First-principles data

* BiRhTiO6 [P312]: HSE06 bandgap calculated with spin–orbit coupling (SOC) 0.00 eV
* TiPd9Bi2 [#123]: r²SCAN bandgap calculated with spin–orbit coupling (SOC) 0.00 eV
* Ca2AuBi [#225]: HSE06 bandgap calculated with spin–orbit coupling (SOC) 0.19 eV
* La2MgSn8 [#123]: r²SCAN bandgap calculated with spin–orbit coupling (SOC) 0.00 eV
* Ta4AlP [#124]: r²SCAN bandgap calculated with spin–orbit coupling (SOC) 0.00 eV
* BaSrCa2Pt [#123]: r²SCAN bandgap calculated with spin–orbit coupling (SOC) 0.00 eV
* Pa4AmO10 [#166]: r²SCAN bandgap calculated with spin–orbit coupling (SOC) 0.00 eV
* Sr3Pt2Sn3 [Cmcm]: r²SCAN bandgap calculated with spin–orbit coupling (SOC) 0.00 eV
* Sr2AgBi2 [#12]: HSE06 bandgap calculated with spin–orbit coupling (SOC) 0.00 eV
* TaV2Ga2 [#12]: r²SCAN bandgap calculated with spin–orbit coupling (SOC) 0.00 eV
* Fe2RhPt [#47]: r²SCAN bandgap calculated with spin–orbit coupling (SOC) 0.00 eV
* WCo2RuP4 [P-6m2]: HSE06 bandgap calculated with spin–orbit coupling (SOC) 0.00 eV
* ScMgZnSn [Pmmm]: r²SCAN bandgap calculated with spin–orbit coupling (SOC) 0.00 eV
* HfAgZn14 [Amm2]: r²SCAN bandgap calculated with spin–orbit coupling (SOC) 0.00 eV
* Tl4Ce3InSe8 [#166]: r2SCAN+rVV10 bandgap calculated with spin–orbit coupling (SOC) 0.00 eV
* Mg6Au5Sn [#71]: r²SCAN bandgap calculated with spin–orbit coupling (SOC) 0.00 eV
* Sc4IrAl3 [#47]: r²SCAN bandgap calculated with spin–orbit coupling (SOC) 0.00 eV
* Ti7Sn4 [#166]: r²SCAN bandgap calculated with spin–orbit coupling (SOC) 0.00 eV
* Yb2CoIr3 [#166]: r²SCAN bandgap calculated with spin–orbit coupling (SOC) 0.00 eV
* Bi2SbAs [R3m]: HSE06 bandgap calculated with spin–orbit coupling (SOC) 0.00 eV
* Ti2MnPt [#123]: r²SCAN bandgap calculated with spin–orbit coupling (SOC) 0.00 eV
* Ba2Au5Zn5 [#47]: r²SCAN bandgap calculated with spin–orbit coupling (SOC) 0.00 eV
* Mg5Pt6Sb [#71]: r²SCAN bandgap calculated with spin–orbit coupling (SOC) 0.00 eV
* Ir6Zn5Ga [#71]: r²SCAN bandgap calculated with spin–orbit coupling (SOC) 0.00 eV